DFT results

| Crystal | Space group | Method | E_form [eV atom⁻¹] |
|---|---|---|---|
| CoPS (cobalt phosphosulfide) | No. 31 | r2SCAN | -0.6 |
| ThCr2Si2-type BaZn2P2 | - | HSE06 | -0.8 |
| Pd3H4 | No. 166 | r2SCAN+rVV10 | -0.1 |
| Ba2TiSnO6 | Fm-3m | r2SCANh | -3.0 |
| Sr2SF2 | No. 164 | optB86b-vdW | -3.4 |
| ZrCo3B2 | No. 191 | PBEsol | -0.6 |
| ZrNbC | No. 62 | PBEsol | -0.6 |
| Bi2TeBr | No. 166 | optB86b-vdW | -0.3 |
| Ca2Ga2As | No. 166 | r2SCAN | -0.8 |
| Th2PdSi3 | P6/mmm | r2SCAN | -0.9 |
| TbHgTl5Pb | Immm | PBEsol | -0.1 |
| Nb2WO7 | I-4m2 | r2SCAN | -2.5 |
| KSi2N3 | No. 9 | HSE06 | -0.7 |
| ZrO(C4O4) | P1 | r2SCAN+rVV10 | -1.4 |
| Y4Ir3Cl2 | No. 139 | r2SCAN+rVV10 | -1.3 |
| Rb3TbF6 | No. 146 | r2SCAN | -3.6 |
| LuTiNbO6 | No. 8 | HSE06 | -3.2 |
| KPb3SbTe5 | No. 160 | r2SCAN+rVV10 | -0.5 |
| Ga(NH2)F2 | No. 38 | r2SCAN+rVV10 | -1.6 |
| CuBe2InTe4 | No. 82 | r2SCAN | -0.4 |
| Nb3O7Cl | No. 62 | r2SCAN | -2.8 |
| Cs2CuScCl6 | No. 225 | r2SCAN+rVV10 | -2.1 |
| LaBi3S6 | No. 14 | r2SCAN+rVV10 | -1.0 |
| LiSr2Mg3 | No. 194 | r2SCAN | -0.1 |
| Fe3Se2S4 | No. 14 | r2SCAN | -0.4 |
| NaInTeSe | No. 69 | r2SCAN+rVV10 | -0.8 |
| CsTaSe3 | No. 36 | r2SCAN | -1.2 |
| CsRh2P2 | No. 139 | r2SCAN | -0.9 |
| Rb2Zn3Te4 | No. 72 | HSE06 | -0.8 |
| AgGe2P3 | No. 9 | r2SCAN+rVV10 | 0.0 |
| Li3(OH)2I | No. 59 | r2SCAN+rVV10 | -1.6 |
| Lu2Y2ThIn3 | No. 63 | r2SCAN | -0.5 |